Q: What does r²SCAN with HSE06 band edges give for PbW on amorphous Al2O3 (remark: a learned potential made the glass; doubtful)?
A: The hole Schottky barrier is 4.22 eV.

Task: estimate the r²SCAN with HSE06 band edges result for AuSr on amorphous HfO2 (remark: a learned potential made the glass; doubtful).
Answer: hole Schottky barrier 4.52 eV

Task: estimate the r²SCAN with hybrid band edges result for amorphous La0.6Zr0.4O1.24N0.31 on 4H-SiC (remark: a learned potential made the glass).
Answer: hole tunneling barrier 0.741 eV

Task: estimate the r²SCAN with HSE06 band edges result for the Sr3Pt/HfSiO4 interface (remark: a learned potential made the glass; doubtful).
Answer: hole Schottky barrier 5.14 eV

Task: estimate the r²SCAN with HSE06 band edges result for the Mg3Au/Al2O3 interface (remark: a learned potential made the glass; doubtful).
Answer: hole Schottky barrier 4.93 eV

Task: estimate the r²SCAN with HSE06 band edges result for the Hf3Be/ZrO2 interface (remark: a learned potential made the glass; doubtful).
Answer: hole Schottky barrier 4.23 eV

Task: estimate the r²SCAN with HSE06 band edges result for Ba on amorphous HfO2 (remark: a learned potential made the glass; doubtful).
Answer: hole Schottky barrier 4.57 eV

Task: estimate the r²SCAN with HSE06 band edges result for the Pt3Be/HfO2 interface (remark: a learned potential made the glass; doubtful).
Answer: hole Schottky barrier 3.06 eV

Task: estimate the r²SCAN with HSE06 band edges result for the Al/SiO2 interface (remark: a learned potential made the glass; doubtful).
Answer: hole Schottky barrier 5.33 eV

Q: What does r²SCAN with HSE06 band edges give for Ca3Be on amorphous HfSiO4 (remark: a learned potential made the glass; doubtful)?
A: The hole Schottky barrier is 5.16 eV.

Q: What does r²SCAN with HSE06 band edges give for FeMg on amorphous SiO2 (remark: a learned potential made the glass; doubtful)?
A: The hole Schottky barrier is 5.85 eV.

Q: What does r²SCAN with hybrid band edges give for Ga0.6Zr0.4O1.24N0.31 in contact with 4H-SiC (remark: a learned potential made the glass)?
A: The hole tunneling barrier is 1.55 eV.

Task: estimate the r²SCAN+rVV10 with HSE06 band edges result for Fm-3m Cu(110)/R-3m TlBiS2(0001) (remark: this method failed a lab check: a barrier's change between two metals on one substrate).
Answer: hole Schottky barrier 0.573 eV

Task: estimate the r²SCAN with HSE06 band edges result for the SbW/HfO2 interface (remark: a learned potential made the glass; doubtful).
Answer: hole Schottky barrier 3.40 eV

Task: estimate the r²SCAN+rVV10 with HSE06 band edges result for Fm-3m Pt(110) on Pnma CsPbBr3(010) (remark: this method failed a lab check: a barrier's change between two metals on one substrate).
Answer: hole Schottky barrier 0.600 eV

Task: estimate the r²SCAN with HSE06 band edges result for Pt3Si on amorphous HfO2 (remark: a learned potential made the glass; doubtful).
Answer: hole Schottky barrier 3.04 eV

Q: What does r²SCAN with HSE06 band edges give for the AlZn/Al2O3 interface (remark: a learned potential made the glass; doubtful)?
A: The hole Schottky barrier is 4.58 eV.

Q: What does r²SCAN with HSE06 band edges give for the Mg/ZrO2 interface (remark: a learned potential made the glass; doubtful)?
A: The hole Schottky barrier is 4.41 eV.

Task: estimate the r²SCAN with HSE06 band edges result for the Pt3Os/Al2O3 interface (remark: a learned potential made the glass; doubtful).
Answer: hole Schottky barrier 3.19 eV

Q: What does r²SCAN with HSE06 band edges give for the AuSr/ZrO2 interface (remark: a learned potential made the glass; doubtful)?
A: The hole Schottky barrier is 4.34 eV.

Task: estimate the r²SCAN with HSE06 band edges result for the TaSi/Al2O3 interface (remark: a learned potential made the glass; doubtful).
Answer: hole Schottky barrier 4.28 eV

Task: estimate the r²SCAN with HSE06 band edges result for the IrNb/Al2O3 interface (remark: a learned potential made the glass; doubtful).
Answer: hole Schottky barrier 4.28 eV

Task: estimate the r²SCAN with HSE06 band edges result for PdPt on amorphous ZrO2 (remark: a learned potential made the glass; doubtful).
Answer: hole Schottky barrier 2.91 eV

Task: estimate the r²SCAN with HSE06 band edges result for PtRu on amorphous HfO2 (remark: a learned potential made the glass; doubtful).
Answer: hole Schottky barrier 3.10 eV

Q: What does r²SCAN with HSE06 band edges give for the AlTi/Al2O3 interface (remark: a learned potential made the glass; doubtful)?
A: The hole Schottky barrier is 4.61 eV.

Task: estimate the r²SCAN with HSE06 band edges result for the LaSn/Al2O3 interface (remark: a learned potential made the glass; doubtful).
Answer: hole Schottky barrier 4.91 eV

Q: What does r²SCAN with HSE06 band edges give for the Ir3Au/SiO2 interface (remark: a learned potential made the glass; doubtful)?
A: The hole Schottky barrier is 4.38 eV.

Task: estimate the r²SCAN with HSE06 band edges result for Ir3Ta on amorphous Al2O3 (remark: a learned potential made the glass; doubtful).
Answer: hole Schottky barrier 3.61 eV

Q: What does r²SCAN with hybrid band edges give for HfMgO3 in contact with 4H-SiC (remark: a learned potential made the glass)?
A: The hole tunneling barrier is 2.39 eV.

Task: estimate the r²SCAN with HSE06 band edges result for the Ga/Al2O3 interface (remark: a learned potential made the glass; doubtful).
Answer: hole Schottky barrier 4.38 eV

Task: estimate the r²SCAN with HSE06 band edges result for CaMg on amorphous Al2O3 (remark: a learned potential made the glass; doubtful).
Answer: hole Schottky barrier 5.06 eV

Q: What does r²SCAN with HSE06 band edges give for Sr3Pt on amorphous HfO2 (remark: a learned potential made the glass; doubtful)?
A: The hole Schottky barrier is 4.66 eV.